DFT results

Calculations on MoCl5 adsorbed on a full inhibitor layer of ethanethiol (bound by EtSH → C2H5S* + ½ H2; 6.1 per nm²) on bare W(110) slab (lateral cell area: 1.48 nm²) with transition-state theory on optB88-vdW//r2SCAN+rVV10 (remark: not checked against measurements; each molecule is taken to wait as the bound ion; the adsorbed precursor is ionized, so this holds only at about one per cell; with estimated vibrations) yield an Arrhenius desorption activation energy of the intact molecule at 400 °C of 1.42 eV, a base-10 logarithm of the rate constant for desorption of the intact molecule in s⁻¹ at 250 °C of 3.1, a base-10 logarithm of the rate constant for desorption of the intact molecule in s⁻¹ at 400 °C of 6.2 and a base-10 logarithm of the rate constant for desorption of the intact molecule in s⁻¹ at 550 °C of 8.1.
Calculations on WOCl4 adsorbed on a-Al2O3 with an OH site density of 7.2 sites/nm² (lateral cell area: 1.11 nm²) with transition-state theory on ωB97M-V//r2SCAN+rVV10 (remark: not checked against measurements; includes a surface proton's move; one patch of a glass that a learned potential made; the slab has a lower form) yield an Arrhenius desorption activation energy of the intact molecule at 250 °C of 1.73 eV, a base-10 logarithm of the rate constant for desorption of the intact molecule in s⁻¹ at 150 °C of -2.6, a base-10 logarithm of the rate constant for desorption of the intact molecule in s⁻¹ at 250 °C of 1.3, a base-10 logarithm of the rate constant for desorption of the intact molecule in s⁻¹ at 350 °C of 4.0 and a base-10 logarithm of the rate constant for desorption of the intact molecule in s⁻¹ at 450 °C of 5.9.